1. Sr2CaAl9 (R-3m), neutral vacancy on the aluminum sublattice (site 1 of 3), periodic cell with 48 atoms: MS-B86bl N(E) within ~0.4 eV of E_F 0.381 states/eV per atom
2. Mg14CuAl (P-6m2), neutral aluminum-on-magnesium antisite defect (next to 2 Cu and 10 Mg), vs. pure elements, 48 atoms/cell: HSE06 (remark: doubtful: it includes the strain energy of another functional's geometry) defect formation enthalpy ΔH_f 0.26 eV
3. PtNiCu6 (C2/m), (010) surface, 3.6 Å film: HSE06 work function Φ 4.72 eV
4. Mg2RhAu (P4/mmm), (110)-oriented surface, film 6.9 angstroms in thickness: HSE06 calculated E_g 0.00 eV
5. thallous chloroplatinate (Fm-3m), (111)-oriented surface, film 22.4 angstroms in thickness: r2SCAN+SOC electron affinity 5.17 eV
6. Zr2PdNi3In2 (P-4m2), neutral zirconium-on-indium antisite defect, vs. pure elements, 32 atoms/cell: r2SCAN+rVV10 defect formation enthalpy ΔH_f 0.53 eV
7. copper diselenide, (10-10)-oriented film, with a thickness of about 10 Å: N12 work function Φ 4.85 eV
8. LiAgAl2S4 (I-4): PBEsol calculated largest E_g near the Fermi energy 2.675 eV, calculated energy gap between occupied and unoccupied states 2.675 eV
9. HfTi2N3 (P4/nmm): r²SCAN a-axis length 3.079 Å, c lattice constant 13.05 Å
10. Na4CdAs2 (R-3m), (11-20)-oriented surface, film 7.7 angstroms in thickness: HSE06 calculated minimum direct energy gap 0.777 eV
11. MgY2Zn4 (C2/m): PBEsol calculated E_g 0.00 eV
12. Cu4Si2Te5Se (P1): revPBE0 (remark: doubtful: it includes the strain energy of another functional's geometry) energy of mixing ΔE_mix (reference states: Cu2SiSe3 and Cu2SiTe3, both in space group Cc) 21.54 meV atom⁻¹
13. C54 RuAl2, (001)-oriented surface, film 8.8 angstroms in thickness: PBEsol surface energy 2.11 J/m²
14. PtAg3 (C2/m): EAM (force field) average volume per atom 15.9 Å^3/atom
15. Ga2AlN3 (P-4m2), neutral vacancy on the gallium sublattice (site 3 of 3), vs. pure elements, 48 atoms/cell: r²SCAN defect formation enthalpy ΔH_f 7.34 eV
16. HfTaSe (P4/nmm), sheet, 2 layers: r2SCAN+D3(BJ) work function Φ 4.01 eV
17. GaAl2BN4 (I-4), (100)-oriented surface, film 10.6 angstroms in thickness: PBEsol (remark: doubtful: a missing or small moment may come from starting with too little spin, or none) ionization potential 5.88 eV
18. Li2HgSnTe4 (I-42m), gold atom occupying a mercury lattice site, 1/4 substitution: LDA (remark: doubtful: it includes the strain energy of another functional's geometry) substitution energy 1.42 eV
19. Sc7Rh2Se2 (Imm2), (010)-oriented surface, film 7.0 angstroms in thickness: PBEsol N(E) within ~0.2 eV of E_F 1.208 states/eV per atom
20. Rb4MnBr6 (R-3c), neutral vacancy on the rubidium sublattice (8-fold site), periodic cell with 44 atoms: TASK total spin magnetic moment of the cell 18.99 Bohr magnetons, largest local spin magnetic moment μ_spin 4.581 Bohr magnetons
21. HfTiS2Se2 (C2/m), sheet, 4 layers: rVV10 energy of cleavage 0.43 J/m²
22. Rb2ZrBr6, (111)-oriented film, ~12 Å thick, indexed on the ordered crystal's axes, outermost Rb replaced by Tl: HISS ionization potential 8.03 eV
23. MgCd2ZnO4 (Cm), lanthanum atom occupying a magnesium lattice site (site 1 of 2), 1/4 substitution: PBEsol+D3(BJ) (remark: doubtful: it includes the strain energy of another functional's geometry) substitution energy -1.80 eV
24. Ba2MgBi2 (Cmc2_1), (110)-oriented surface, film 19.2 angstroms in thickness: HSE06 electron affinity 2.09 eV
25. In2Ga2N3As (P3m1), (11-20)-oriented surface, film 3.5 angstroms in thickness: PBEsol surface energy 0.65 J/m²
26. Sc2BiO2 (I4/mmm), (101)-oriented surface, film 10.5 angstroms in thickness: LDA work function Φ 2.96 eV
27. La6ZrO12 (R-3): r²SCAN N(E) within ~0.4 eV of E_F 1.039 states/eV per atom
28. Ti2VGe6 (C222), (001)-oriented surface, film 6.7 angstroms in thickness: r²SCAN work function Φ 4.09 eV
29. KCrSeTe (R3m), neutral hydrogen in an interstitial position, periodic cell with 28 atoms: r²SCAN total spin magnetic moment of the cell 20 Bohr magnetons, largest local spin magnetic moment μ_spin 3.205 Bohr magnetons
30. BaCaLa (P4/nmm): r²SCAN E_f 0.05 eV atom⁻¹
31. lutetium scandium oxide (P6_3/mmc), yttrium atom occupying a scandium lattice site, 1/6 substitution: PBEsol substitution energy 0.41 eV
32. PtCu2Al2 (P3m1), (11-20)-oriented surface, film 4.1 angstroms in thickness: PBEsol calculated E_g 0.00 eV